Pd₂Ag₃ intermetallic in C2/m / r²SCAN+D3(BJ)+SOC / computed electronic band gap 0.00 eV
OsSi₄P₄ in P1, ε = +3% along [010], all other strain components zero / PBEsol / lowest optical-branch frequency at the BZ center (negative for an imaginary mode) 173.7 cm-1 / average ε_∞ 15.26 / polarization-averaged long-wavelength refractive index 3.907
CsCaBr₂Cl in Cmmm / PBEsol / cell volume per atom 33.8 Å3/atom
Pt₂Au intermetallic in Fd-3m / HSE06 (remark: doubtful) / near-Fermi-level density of states (DOS, window half-width ≈ 0.2 eV) 0.470 states/eV per atom
Mg6SO3Se2 in P1 / SevenNet-l3i5 (machine-learned potential) / isotropic shear modulus μ (Hill approximation) 23.74 GPa / E_VRH 63.24 GPa / max. Γ phonon freq. (computed cell) 501.2 cm-1 / formation energy referenced to the Cc phases of Mg₃S₂Se and Mg₃O₂Se 40.22 meV atom⁻¹ / Hill-averaged Poisson ratio 0.332 / longitudinal acoustic velocity (polycrystalline average) 5.631 km/s
Mg₂Co₃Ga intermetallic in R-3m / r²SCAN+rVV10 / cell volume per atom 13.8 Å3/atom
Rb₃K₃OSe₂ in Fmm2 / r2SCAN / average electron effective mass 0.34 mₑ
In₃Ga₄P₆As in R3m / HSE06 / computed minimum direct band gap 1.520 eV
IrPTe in Pmn2₁ / r2SCAN / hole conductivity effective mass (directional harmonic mean) 0.271 mₑ
NaAlSnSe₄ (sodium aluminum tin selenide) in I-4 / AM05 (remark: doubtful) / hole conductivity effective mass (directional harmonic mean) 1.681 mₑ
Ba₂HfPdO₆ (barium hafnium palladium oxide) in Fm-3m / BEEF-vdW / Hill-averaged Poisson ratio 0.237 / longitudinal acoustic velocity (polycrystalline average) 5.858 km/s / isotropic aggregate V_S 3.437 km/s / Debye temperature from elastic wave velocities 469.8 K
AuAl₃As₂Se₂ in P-4m2 / v2-sregTM / computed electronic band gap 0.92 eV
Ti4PtCu in P4/mmm, on the lattice of Ti4PtAg / HSE06 / near-Fermi-level density of states (DOS, window half-width ≈ 0.2 eV) 0.495 states/eV per atom
Ruddlesden-Popper Ba₂SnO₄ in I4/mmm, -0.8% biaxial strain parallel to (001) / r2SCAN / ε(0) 16.7
Rh₂CuGa intermetallic in Fm-3m / r2SCAN / lowest optical-branch frequency at the BZ center (negative for an imaginary mode) 176.0 cm-1
pyrite-type MgSe₂ / PBEsol / energy per atom referenced to the Pnnm structure -45.40 meV atom⁻¹
InCu₃S₂ (indium copper sulfide) in C2/m / r²SCAN+rVV10 / cell volume per atom 17.3 Å3/atom
Hf₂V₃Co intermetallic in R-3m, [11-20] axis strained uniaxially by -1% / HSE06 / computed electronic band gap 0.00 eV
NiAs-type BaO in P6₃/mmc / HSE06 / lowest optical-branch frequency at the BZ center (negative for an imaginary mode) 77.00 cm-1
L12 Ni₃Fe, [110] axis strained uniaxially by -3% / EAM (force field) (remark: without LO-TO splitting) / ω_max(Γ) 330 cm-1
Si5C in Imm2, at 1.5 GPa / PBEsol / largest Si–ligand distance in the first coordination shell 2.334 Å / relative volume change -1.269 %
RbLiWO₄ (rubidium lithium tungsten oxide) in I-4 / r²SCAN+D3(BJ)-ATM / lowest optical-branch frequency at the BZ center (negative for an imaginary mode) 78.10 cm-1 / average ε_∞ 2.484 / polarization-averaged long-wavelength refractive index 1.576 / double refraction (n_e − n_o) 0.008
TiCu3Ga4 in P4/mmm / PBEsol / computed electronic band gap 0.00 eV
SnHfO4 in Pmmm / HSE06 (remark: without LO-TO splitting) / ω_max(Γ) 806 cm-1
ordered Cd₀.₇₅Zn₀.₂₅S in I-42m / PBEsol / cell volume per atom 23.2 Å3/atom
ordered Nb₀.₅Ta₀.₅ in Cmmm, constrained to the NbMo lattice / HSE06 / computed electronic band gap 0.00 eV
Si₇C in I-42m, 2.5 GPa / GLLB-SC / computed electronic band gap 0.75 eV
Ti₃V intermetallic in Cmcm / r2SCAN / near-Fermi-level density of states (DOS, window half-width ≈ 0.2 eV) 1.098 states/eV per atom
HfTaAl2 in Cmmm / HSE06 (remark: doubtful: it includes the strain energy of another functional's geometry) / enthalpy of formation -0.33 eV atom⁻¹
ScAgSe₂ (scandium silver selenide) in P-3m1 / LDA / cell volume per atom 20.1 Å3/atom
Y2SSe2 in Immm / r2SCAN / a 3.987 Å / b-axis length 5.671 Å / length of lattice vector c 12.34 Å / theoretical density 4.377 g/cm3 / mean NN distance 2.798 Å / shortest Y–neighbor distance in the first coordination shell 2.771 Å
ordered Cd₀.₈Zn₀.₂Te in R3m / HSE06 / enthalpy of formation -0.59 eV atom⁻¹